Simulation summary

With DFT-r2SCAN, we obtain for SrPt₂Ge₂ (space group P2₁/c) a D_calc of 10.48 g/cc, an energy above the convex hull of competing phases of -67 meV atom⁻¹, a cohesion energy of 5.04 eV atom⁻¹ and an electronic density of states at the Fermi level N(EF) of 0.37 per eV per atom.

Calculations on Ba₃HfSn₂S₉ (space group P6₃/mmc) with DFT-r2SCAN yield a D_calc of 4.82 g/cc and a cohesion energy of 4.53 eV atom⁻¹.

With DFT-r2SCAN, we obtain for W₂Tc₃Al (space group P4/mmm) a D_calc of 12.90 g/cc, an energy above the convex hull of competing phases of -38 meV atom⁻¹, a cohesion energy of 6.65 eV atom⁻¹ and an electronic density of states at the Fermi level N(EF) of 0.37 per eV per atom.

With r2SCAN+U, we obtain for Ba₂CuTaO₆ (space group Fm3̄m) a D_calc of 7.78 g/cc and an energy above the convex hull of competing phases of 52 meV atom⁻¹.